crystal & symmetry & case & functional & remark & result \\
\hline
Cs$_{3}$InI$_{4}$ & R3m & - & HSE06 hybrid DFT & - & theoretical band gap 3.3 eV \\
Li11Ir7Pt4Ga22 & C2/m & - & r2SCAN meta-GGA & - & formation energy -0.6 eV/atom \\
Y$_{3}$Cu$_{2}$Al$_{7}$ & R$\bar{3}$m & hydrogen interstitial & r2SCAN meta-GGA & - & binding energy of one added H atom -0.18 eV; volume that one added H atom takes up 1.7 Å³; change of the cell's net moment with one H atom added 0.00 μB \\
K$_{2}$ZnF$_{4}$ & Fd$\bar{3}$m & - & r2SCAN meta-GGA & - & magnetic moment 0.0 μB/atom \\
magnesium-doped CuAlO$_{2}$ with a dopant concentration of 10^20.5 cm⁻³, annealed at 450 °C after growth at 450 °C, an anion share of 1, a copper share of 0.5 and a hydrogen partial pressure of 10^−0.5 bar & - & - & VASP (PBEsol) & hydrogen from H2 or its compound with the anion, whichever gives it the lower chemical potential; an upper limit & log10 of the compensating charge per cm³ 12 \\
Pt$_{4}$Al$_{3}$Ge & R3 & - & r2SCAN meta-GGA & - & theoretical band gap 0.0 eV \\
β-HfNI & - & - & HSE06 hybrid DFT & - & theoretical least direct gap 2.99 eV \\
AlSiAsSe & P$\bar{3}$m1 & - & HSE06+D3 & - & magnetic moment 0.0 μB/atom \\
Mn$_{3}$InC & Pm$\bar{3}$m & - & DFT (PBEsol) & - & volume 11 Å³/atom \\
Ca$_{2}$Ir$_{5}$B$_{2}$As & P4/mbm & - & r2SCAN meta-GGA & - & theoretical band gap 0.0 eV \\
RhTeCl & P$\bar{3}$m1 & - & vdW-DF-cx & - & formation energy -0.5 eV/atom \\
Zr$_{2}$MoRh & Fm$\bar{3}$m & - & r2SCAN+rVV10 & - & magnetic moment 0.0 μB/atom \\
Pd3Cu/Ir(111) at +2% strain & - & - & RPBE & - & d-band centre -2.08 eV; lowest exchange energy with the second layer 0.92 eV; height of OH above the scaling line -0.12 eV \\
HfAsTe (011) & Immm & - & r2SCAN+rVV10 & - & surface energy 0.6 J/m2 \\
HF/trifluoroacetic acid at 255 °C and 7000 Pa & - & - & our DFT code (PBE-D3) & the pressure is the additive's, beside 1,000 Pa of HF & helper's saddle energy on nitride -0.64 eV; helper's share of the nitride's rate 0.89; helper's saddle energy on oxide 0.03 eV; log10 of the nitride's etch rate in nm/min 0.44; log10 of the selectivity for nitride 3.82 \\
EuGa$_{2}$H$_{2}$ & P$\bar{3}$m1 & - & r2SCAN meta-GGA & - & density 6.65 g/cm³; energy above competing phases -68 meV/atom; cohesive energy 3.03 eV/atom; states at Fermi level 0.12 per eV per atom \\
L12 LaPd3 & Pm-3m & interstitial B & r2SCAN meta-GGA & - & binding energy of one added B atom 0.85 eV; volume that one added B atom takes up 7.5 Å³; change of the cell's net moment with one B atom added 0.00 μB \\
Hf2Pd3Au3 & Pmm2 & - & DFT (PBE) & - & density 15.21 g/cm³; energy above competing phases 15 meV/atom; cohesive energy 4.80 eV/atom; states at Fermi level 0.39 per eV per atom \\
Na$_{2}$PtC$_{2}$ & P$\bar{3}$m1 & - & r2SCAN meta-GGA & - & electronic permittivity 9.45 \\
LaCu$_{2}$ (10$\bar{1}$1) & P6/mmm & - & RPBE & - & barrier to splitting gaseous NH3 in RPBE 0.51 eV; barrier to splitting adsorbed NH3 in RPBE 1.01 eV; transition-state energy for splitting NH3 in RPBE 0.51 eV; adsorption energy of whole NH3 in RPBE -0.51 eV; energy of NH3's fragments side by side in RPBE -0.92 eV \\
Cu$_{2}$HgS$_{2}$ & P$\bar{4}$m2 & - & r2SCAN meta-GGA & - & formation energy -0.1 eV/atom \\
CaPb$_{3}$ & Pm$\bar{3}$m & - & DFT (PBE) & - & density 8.99 g/cm³; energy above competing phases -64 meV/atom; cohesive energy 3.02 eV/atom; states at Fermi level 0.30 per eV per atom \\
H–Si(O)–O–Si–Cl dimers at +1% strain & - & - & DFT (PBE) & - & strain and crowding energy 0.73 eV per dimer; ionisation energy 5.35 eV \\
LaThPa8 & P4/nmm & (001) surface & r2SCAN meta-GGA & - & work function 2.6 eV \\